First-principles data

Within r2SCAN+rVV10, MoSbO5 (No. 7) is found to have a net magnetic moment μ of 0.00 μB per atom.

Within DFT (r2SCAN), Sc2SbSe (No. 59) is found to have a net magnetic moment μ of 0.00 μB per atom.

Within r2SCAN+U, the lutetium manganese oxide Lu2MnO4 (No. 14) is found to have a calculated smallest direct gap of 3.10 eV.

the lanthanum magnesium platinum germanide La3Mg3PtGe2 (No. 189) was studied in DFT (r2SCAN), where its V/N equals 24.4 Å^3/atom.

the cesium bismuth copper sulfide Cs10Bi8Cu4S19 (No. 160) was studied in r2SCANh, where its net magnetic moment μ equals 0.00 μB per atom.

TiRhBi3 (Cmmm) was studied in r2SCAN+rVV10, where its V/N equals 25.3 Å^3/atom.

the barium hafnium telluride BaHfTe2 (No. 6) was studied in DFT (r2SCAN), where its volumetric mass density equals 6.43 g cm⁻³, its decomposition energy ΔEd (compound minus competing phases) equals 47 meV per atom, its cohesive energy equals 4.65 eV per atom and its N(EF) equals 0.16 per eV per atom.

intermetallic LiPd7 (No. 225) was studied in DFT (r2SCAN), where its volumetric mass density equals 10.70 g cm⁻³, its decomposition energy ΔEd (compound minus competing phases) equals -18 meV per atom, its cohesive energy equals 3.95 eV per atom and its N(EF) equals 1.12 per eV per atom.

Sc2Co2Pd2CdIn (No. 99) (double counting: fixed, bands: pbesol, kelvin: 600) was studied in PBEsol+DMFT at 600 K with a fixed double counting, paramagnetic, where its DMFT gap in the paramagnetic phase equals 0.0 eV, its DMFT mass enhancement equals 1.64, its linear specific-heat coefficient γ (DMFT, per f.u.) equals 24.3 mJ/(mol K²), its largest long-lived local moment along one axis in paramagnetic DMFT equals 0.47 Bohr magnetons and its largest DMFT instantaneous on-site magnetic moment (z component) equals 1.46 Bohr magnetons.

the cobalt zirconium sulfide CoZr3S6 (No. 7) was studied in DFT (r2SCAN), where its maximum local magnetic moment equals 1.48 Bohr magnetons, its volume magnetization μ0M equals 0.00 T and its ferromagnetic stabilization energy relative to the lowest competing magnetic order equals -4 meV per magnetic atom.

the yttrium iron silicide YFeSi (No. 129) was studied in DFT (r2SCAN), where its maximum local magnetic moment equals 2.76 Bohr magnetons, its volume magnetization μ0M equals 0.63 T, its absolute value of the spin polarization at EF equals 19 % and its ferromagnetic stabilization energy relative to the lowest competing magnetic order equals 7 meV per magnetic atom.

Within DFT (r2SCAN), the lithium iron cobalt arsenide Li4Fe3CoAs4 (No. 50) is found to have a maximum local magnetic moment of 2.83 Bohr magnetons, a volume magnetization μ0M of 0.00 T and an absolute value of the spin polarization at EF of 0.00 %.

the cobalt indium nitride Co6InN3 (No. 129) was studied in DFT (r2SCAN), where its V/N equals 12.5 Å^3/atom.

Zr3C2Sb (No. 194) was studied in DFT (r2SCAN), where its volumetric mass density equals 7.11 g cm⁻³, its decomposition energy ΔEd (compound minus competing phases) equals -13 meV per atom, its cohesive energy equals 6.76 eV per atom and its N(EF) equals 0.36 per eV per atom.

HfWOs2 (Fm-3m) was studied in DFT (r2SCAN), where its V/N equals 16.0 Å^3/atom.

Within DFT (r2SCAN), an intermetallic Fe7Co3Al10(112) slab (No. 123) is found to have a work function Φ of 4.57 eV.

Al2VTe4 (P-3m1) was studied in r2SCAN+rVV10, where its maximum local magnetic moment equals 2.56 Bohr magnetons, its volume magnetization μ0M equals 0.00 T and its ferromagnetic stabilization energy relative to the lowest competing magnetic order equals -6.4 meV per magnetic atom.

MnCu4C2S2 (P1) was studied in r2SCAN+rVV10, where its net magnetic moment μ equals 0.00 μB per atom.

In the lab, Ca2GeO4 (I4/mmm) shows a density of 4.42 g/cm³ (K2NiF4 type, 298 K, X-ray density, X-ray powder diffraction). K2NiF4-type Ca2GeO4 (I4/mmm) was studied in DFT (r2SCAN), where its volumetric mass density equals 4.42 g cm⁻³, its decomposition energy ΔEd (compound minus competing phases) equals 99 meV per atom and its cohesive energy equals 5.48 eV per atom.

the yttrium molybdenum nitride Y3MoN5 (No. 11) was studied in DFT (r2SCAN), where its formation energy per atom equals -1.48 eV per atom.

the lead titanium oxide Pb2TiO6 (No. 13) was studied in r2SCAN+rVV10, where its volumetric mass density equals 8.39 g cm⁻³, its decomposition energy ΔEd (compound minus competing phases) equals 5 meV per atom and its cohesive energy equals 4.94 eV per atom.

Within r2SCAN+rVV10, CrHfNSe2 (P21/m) (remark: the magnetic order is undecided) is found to have a net magnetic moment μ of 0.60 μB per atom.

Within DFT (r2SCAN), the strontium niobium tungsten oxide SrNbWO6 (No. 31) (remark: the magnetic order is undecided) is found to have a maximum local magnetic moment of 0.16 Bohr magnetons, a volume magnetization μ0M of 0.04 T, an absolute value of the spin polarization at EF of 21 % and a ferromagnetic stabilization energy relative to the lowest competing magnetic order of 0.0 meV per magnetic atom.

the titanium carbide Ti3C2 (No. 164) was studied in DFT (r2SCAN), where its net magnetic moment μ equals 0.00 μB per atom.